Calculated properties

[PBEsol on r2SCAN geometries] atomic Mo incorporated interstitially in silicon-rich a-SiN:H ([H] = 13 at.%), averaged over cells with only the lowest-energy site of each counted (remark: not checked against measurements; the glass is a bond-switching model; charge or spin leaves the guest in some cells; an electronic state is unsure; this method may prefer other sites; inside a band): (3+/4+) thermodynamic transition level above the valence band edge = -1.79 eV
[r2SCAN on r2SCAN+rVV10 geometries] unsupported (100) nanosheet comprising 4 cationic layers of orthorhombic Pbcn-ZrO2, indices defined for lattice constants 5.0, 5.6, 5.2 Å, nothing adsorbed (remark: not checked against measurements): parent bulk phase energy with the monoclinic (P21/c) bulk set to zero = 125.9 meV per cation
[r2SCAN+rVV10] Ga(NMe2)3 adsorbed on hydroxylated bixbyite In2O3(111), with 3.4 bridging OH per nm², non-dissociative adsorption, θ = 0.56 nm⁻² (remark: a bond of the surface opens): adsorption-induced deformation energy of the surface = 1.49 eV, deformation energy of the adsorbate = 1.87 eV, adsorbate-surface interaction energy relative to the deformed fragments = -6.36 eV, non-local dispersion part of the adsorption energy = -0.82 eV
[HSE06 (relaxed in HSE06) + transition-state theory with r2SCAN prefactors] vacant O site in amorphous In–Ga oxide (In:Ga = 1:5), sample #1, 180 atoms (remark: a learned potential made the glass; not checked against measurements): log₁₀(D / cm² s⁻¹) at 100 °C for EF = E_CBM, including trapping at q = 0 = -23.3, log₁₀(D / cm² s⁻¹) at 200 °C for EF = E_CBM, including trapping at q = 0 = -18.8, log₁₀(D / cm² s⁻¹) at 300 °C for EF = E_CBM, including trapping at q = 0 = -15.8, log₁₀(D / cm² s⁻¹) at 400 °C for EF = E_CBM, including trapping at q = 0 = -13.7
[optB88-vdW//rev-vdW-DF2] the reaction cyclo[C(CHCH2)CHCHCHCHCH]* + O* → cyclo[C(CHCH)CHCHCHCHCH]* + OH* on Ru(10-15) (remark: the same calculation in rev-vdW-DF2 missed its lab check): activation energy relative to the separately adsorbed reactants = 1.69 eV
[rev-vdW-DF2] gaseous GaC10H22N, the monomer of Ga2(tBu)4(C2H4N)2 (C2H4N has SMILES [CH-]=NC), from the crystal with space group P21/c, 2 formula units per primitive cell: molecular dipole moment = 1.14 D
[r2SCAN on r2SCAN+rVV10 geometries] amorphous InGaZnO4 surface at a coverage of 6.9 OH per nm², intact adsorbed BF3, areal coverage of 0.86 per square nanometer (remark: one small patch, and a learned potential made the glass; the surface is metastable, as it has a lower form; partly dissociated, with a bond stretched by over 18%; a bond of the surface opens): adsorption-induced vacuum level shift ΔE_vac (relative to the surface without adsorbate) = 0.86 eV
[r2SCAN with semicore states] non-crystalline In–Ga–Zn oxide with [In]:[Ga]:[Zn] = 5:1:6, In atom (bonded to 5 O at 2.08 to 2.26 Å), no defects, quench #2 (remark: such values missed their lab check, which had only other elements; a learned potential made the glass): QCC C_Q for In-115 = 242 MHz